DFT results

(110) face of bare copper, ordered monolayer of the carboxylic acid C9H18O2 (R-COOH → RCOO* + ½ H2, R = octyl), molecules packed at 4.46 per nm², 2 to a cell
functional: optB88-vdW on rev-vdW-DF2 geometries
remark: not checked against measurements; a thicker slab binds a little more weakly
average reaction energy per adsorbate (uncoated surface and gas as reference, negative = favourable): -2.10 eV

(111) face of bare rhodium, ordered monolayer of the phosphonic acid C11H26NO3P (R-PO(OH)2 → RPO3H* + ½ H2, R = 11-aminoundecyl), molecules packed at 3.22 per nm², 1 to a cell
functional: optB88-vdW on rev-vdW-DF2 geometries
remark: not checked against measurements
average reaction energy per adsorbate (uncoated surface and gas as reference, negative = favourable): -2.88 eV

pristine (0001) surface of hexagonal La2O3, ordered monolayer of the phosphonic acid C6H7O3P (R-PO(OH)2 → RPO3H* + H*, R = phenyl, H* on a surface anion), molecules packed at 4.99 per nm², 2 to a cell
functional: optB88-vdW on rev-vdW-DF2 geometries
remark: not checked against measurements; protons moved, so the layer isn't quite the equation's product; includes a rearrangement of the surface
average reaction energy per adsorbate (uncoated surface and gas as reference, negative = favourable): -3.12 eV

bare (001) surface of the monoclinic polymorph of ZrO2, ordered monolayer of the alcohol C12H26O (R-OH → RO* + H*, R = dodecyl, H* on a surface anion), molecules packed at 2.48 per nm², 2 to a cell
functional: rev-vdW-DF2
remark: not checked against measurements; the surface may rebuild to a lower form; includes a rearrangement of the surface
average reaction energy per adsorbate (uncoated surface and gas as reference, negative = favourable): -2.84 eV
SAM formation energy per area vs the unfunctionalized surface and gas-phase precursor (favorable when negative): -7.1 eV/nm²

bare tetragonal SrTiO3(001), TiO2-ended, ordered monolayer of the thiol C12H26S (R-SH → RS* + H*, R = dodecyl, H* on a surface anion), molecules packed at 4.95 per nm², 3 to a cell
functional: optB88-vdW on rev-vdW-DF2 geometries
remark: not checked against measurements; protons moved, so the layer isn't quite the equation's product
average reaction energy per adsorbate (uncoated surface and gas as reference, negative = favourable): -2.43 eV

bare w-ZnO(10-10), ordered monolayer of the thiol C11H22S (R-SH → RS* + H*, R = undec-10-enyl, H* on a surface anion), molecules packed at 4.47 per nm², 3 to a cell
functional: rev-vdW-DF2
remark: not checked against measurements
average reaction energy per adsorbate (uncoated surface and gas as reference, negative = favourable): -2.54 eV
SAM formation energy per area vs the unfunctionalized surface and gas-phase precursor (favorable when negative): -11.4 eV/nm²

bare Ag(111), ordered monolayer of the phosphonic acid C6H7O3P (R-PO(OH)2 → RPO3H* + ½ H2, R = phenyl), 4.63 molecules per nm², 2 per cell
functional: r2SCAN+rVV10 on rev-vdW-DF2 geometries
remark: not checked against measurements
average reaction energy per adsorbate (uncoated surface and gas as reference, negative = favourable): -1.79 eV
bare-substrate work function: 4.53 eV

bare TiC(100), ordered monolayer of the amine C12H27N (R-NH2 → RNH2*, R = dodecyl), 5.36 molecules per nm², 1 per cell
functional: optB88-vdW on rev-vdW-DF2 geometries
remark: not checked against measurements
average reaction energy per adsorbate (uncoated surface and gas as reference, negative = favourable): -2.14 eV

pristine AlN(10-10), ordered monolayer of the carboxylic acid C5H10O2 (R-COOH → RCOO* + H*, R = butyl, H* on a surface anion), molecules packed at 3.24 per nm², 1 to a cell
functional: BEEF-vdW on rev-vdW-DF2 geometries
remark: not checked against measurements
average reaction energy per adsorbate (uncoated surface and gas as reference, negative = favourable): -4.56 eV

pristine RuAl(110), ordered monolayer of the alkyne C14H26 (R-C≡CH → RCC* + ½ H2, R = dodecyl), molecules packed at 3.99 per nm², 1 to a cell
functional: optB88-vdW on rev-vdW-DF2 geometries
remark: not checked against measurements; r2SCAN+rVV10's magnetism here may be an artefact
average reaction energy per adsorbate (uncoated surface and gas as reference, negative = favourable): -3.45 eV

(111) face of bare aluminum, ordered monolayer of the alcohol C12H26O (R-OH → RO* + ½ H2, R = dodecyl), molecules packed at 3.63 per nm², 1 to a cell
functional: optB88-vdW on rev-vdW-DF2 geometries
remark: not checked against measurements; a thicker slab binds a little more weakly
average reaction energy per adsorbate (uncoated surface and gas as reference, negative = favourable): -2.50 eV

pristine ZrN(100), ordered monolayer of the amine C8H19N (R-NH2 → RNH2*, R = octyl), molecules packed at 3.82 per nm², 2 to a cell
functional: BEEF-vdW on rev-vdW-DF2 geometries
remark: not checked against measurements
average reaction energy per adsorbate (uncoated surface and gas as reference, negative = favourable): -1.14 eV
bare-substrate work function: 2.70 eV

clean rutile TiO2(110), ordered monolayer of the amine C4H11N (R-NH2 → RNH2*, R = butyl), molecules packed at 2.61 per nm², 1 to a cell
functional: r2SCAN+rVV10 on rev-vdW-DF2 geometries
remark: not checked against measurements; sensitive to the slab's thickness
average reaction energy per adsorbate (uncoated surface and gas as reference, negative = favourable): -1.79 eV

bare NiAl(110), ordered monolayer of the phosphonic acid C2H7O3P (R-PO(OH)2 → RPO3H* + ½ H2, R = ethyl), 4.33 molecules per nm², 1 per cell
functional: rev-vdW-DF2
remark: not checked against measurements
average reaction energy per adsorbate (uncoated surface and gas as reference, negative = favourable): -2.43 eV
SAM formation energy per area vs the unfunctionalized surface and gas-phase precursor (favorable when negative): -10.5 eV/nm²
bare-substrate work function: 4.96 eV